Task: estimate the GGA-PBEsol result for a (10-11)-oriented surface of Li2CaAg2P2 (R-3m) (10.9 Å film).
Answer: electron affinity 3.23 eV

Task: estimate the HSE06+D3(BJ) result for a freestanding sheet of Hf2Sn3Se10 (C2/m) (1 layer) (remark: doubtful).
Answer: electron affinity 5.97 eV

Q: What does GGA-PBEsol give for a (010)-oriented surface of LaCoC2 (Cc) (5.4 Å film)?
A: The electron affinity is 2.82 eV.

Q: What does HISS+SOC give for a (001)-oriented surface of ScAgTe2 (P-42_1m) (13.7 Å film)?
A: The electron affinity is 3.92 eV.

Task: estimate the HSE06+D3 result for a freestanding sheet of Hf2S3Se (Pm) (1 layer).
Answer: electron affinity 4.87 eV

Q: What does optB88-vdW give for a freestanding sheet of HfPt4S4Se6 (Cm) (2 layers) (remark: doubtful)?
A: The electron affinity is 4.87 eV.

Task: estimate the LDA result for the (010) surface of RbCaBrI2 (P21/m) (9.2 Å film).
Answer: electron affinity 2.64 eV

Task: estimate the GGA-PBEsol result for a (001)-oriented surface of RbAgS3 (C2/c) (7.0 Å film).
Answer: electron affinity 3.20 eV

Task: estimate the HSE03 result for a freestanding sheet of MgNi3F8 (R-3m) (2 layers).
Answer: electron affinity 3.68 eV

Task: estimate the r²SCAN result for a (100)-oriented surface of Zn3SSeTe (Imm2) (10.1 Å film).
Answer: electron affinity 3.55 eV

Q: What does rVV10 give for a sheet of SnSSe (C2/m) (2 layers)?
A: The electron affinity is 5.55 eV.

Q: What does r2SCAN+D3(BJ) give for the (11-20) surface of Rb2LiRhH6 (P-3m1) (5.9 Å film)?
A: The electron affinity is 0.98 eV.